DFT results

CdGeO$_{3}$ (space group #167), 20 GPa; DFT (PBEsol); static dielectric constant 20.5
titanium niobium tantalum carbide TiNb$_{2}$TaC$_{4}$ (space group #10), +3.6% shear deformation between [100] and [010]; MACE-MPA-0 (machine-learned potential); energy relative to the unstrained cell 8.885 meV/atom; shear stress 7.155 GPa
RbCrSe$_{2}$O$_{8}$ (space group #147), in the unit cell of RbCrS$_{2}$O$_{8}$; DFT (r2SCAN) (remark: doubtful); hole mass (harmonic mean over directions) 8.490 m_e
ordered Ga$_{0.6}$Al$_{0.4}$As (space group #119), (001) in-plane biaxial strain of +2%; DFT (PBEsol); energy relative to the unstrained cell 5.876 meV/atom; mean in-plane stress, positive in tension 2.075 GPa